Calculated properties

Crystal & Symmetry & Method & Remark & Result \\
\hline
NiCrSi & No. 62 & PBEsol & - & net magnetization 0.00 μ_B/atom \\
HfCoYN3 & No. 12 & r2SCAN & the magnetic order is undecided & largest atom-resolved magnetic moment 0.94 μB; volume magnetization μ_0M 0.18 T; modulus of the electron spin polarization P(E_F) 75 %; lowest energy among non-FM spin configurations, referenced to FM 0.0 meV per magnetic atom \\